Ta-Mo compound Ta6Mo in C2/m, (0 0 1) face, 21.7 Å slab by r2SCAN meta-GGA → DOS near E_F (about ±0.2 eV) 1.019 states/eV per atom
Ga3AlIn2Se4S2, free-standing 2D crystal by HSE06@PBE (remark: doubtful) → CBM depth below vacuum 3.62 eV